First-principles data

| Compound | Space group | Case | Functional | Remark | Result |
|---|---|---|---|---|---|
| monoclinic SrU<sub>2</sub>S<sub>5</sub> | P2<sub>1</sub>/c | - | r2SCAN | - | net magnetic moment 0.50 μB per atom |
| rhombohedral MgCdSe<sub>2</sub> | R3m | - | r²SCAN and r²SCAN+rVV10 | signs depend on the cell's orientation | electrons' part of the Pockels coefficient (r22) -1.70 pm/V; electrons' part of the Pockels coefficient (r33) 2.02 pm/V; electrons' part of the Pockels coefficient (r13) -0.89 pm/V; electrons' part of the Pockels coefficient (r51) -0.90 pm/V |
| cubic Hf<sub>3</sub>SiO<sub>8</sub> | P-43m | electrons in the conduction band | r²SCAN+SOC | - | highest power factor over relaxation time (300 K) 11 ×10¹⁰ W/(m K² s); highest power factor over relaxation time (600 K) 26 ×10¹⁰ W/(m K² s); highest power factor over relaxation time (900 K) 33 ×10¹⁰ W/(m K² s) |
| tetragonal AgIn<sub>4</sub>GaSe<sub>8</sub> | P-42m | - | r²SCAN+rVV10 and r²SCAN | - | strongest Raman line 159 cm-1; strongest Raman line percent of area 22; strongest Raman line efficiency 3400 ×10⁻⁹ per cm per sr; total Raman efficiency 16000 ×10⁻⁹ per cm per sr; mean electronic permittivity 7.18 |